First-principles data

## Cu (111), bare, reaction PhCOOH → C7H5O2* + H* (by O-H scission; PhCOOH = benzoic acid), A = 0.88 nm², P = 10 Pa
transition-state theory on optB88-vdW//r2SCAN+rVV10 results
remark: r2SCAN+rVV10 missed its lab check on sticking probabilities; assumes that the H is carried off
log10 of the net rate per site in s⁻¹, ignoring competing reactions (150 °C): 1.1
log10 of the net rate per site in s⁻¹, ignoring competing reactions (250 °C): 0.8
log10 of the net rate per site in s⁻¹, ignoring competing reactions (350 °C): 0.6
log10 of the net rate per site in s⁻¹, ignoring competing reactions (450 °C): 0.5

## atomic Cl adsorbed on Al/Co-terminated CoAl(110)
rev-vdW-DF2 results
zero-point energy change on adsorption: 0.03 eV
net Bader charge on the adsorbate: -0.66 e
work function change on adsorption (one adsorbate per 0.91 nm²): -0.04 eV
highest harmonic wavenumber of the adsorbate: 229 cm-1